DFT results

We ran r2SCAN meta-GGA on PdSbSe in P2_13 and found that its density of states within about 0.4 eV of the Fermi energy is 0.393 states/eV per atom.

We ran GGA-PBEsol on CsSeO4 in I4_1/amd (remark: doubtful) and found that its density of states within about 0.4 eV of the Fermi energy is 0.802 states/eV per atom.

We ran DFT-LDA on CoPtNi2Si4 in P2_1/m and found that its density of states within about 0.4 eV of the Fermi energy is 0.291 states/eV per atom.

We ran PBE+D3(BJ) on substitutional chlorine on the selenium site (next to 3 Pt) in SnPt2Se6 in C2/m (1 in 18) (remark: doubtful) and found that its density of states within about 0.4 eV of the Fermi energy is 0.188 states/eV per atom.

When Zr2Ti3Nb in P-6m2 is calculated with r2SCAN meta-GGA, the density of states within about 0.4 eV of the Fermi energy is 1.144 states/eV per atom.

We ran GGA-PBEsol on substitutional silicon on the gallium site (next to 1 N) in Ga2NP in P3m1 (5.56% Si) and found that its density of states within about 0.4 eV of the Fermi energy is 0.059 states/eV per atom.

We ran r2SCAN meta-GGA on substitutional silicon on the indium site (next to 4 Sb) in In2AlAsSb2 in P3m1 (25% Si) (remark: doubtful) and found that its density of states within about 0.4 eV of the Fermi energy is 0.163 states/eV per atom.

When Rh3Cu2Pd in P-62m is calculated with DFT-LDA, the density of states within about 0.4 eV of the Fermi energy is 1.518 states/eV per atom and the largest atomic spin magnetic moment is 0.001 μ_B.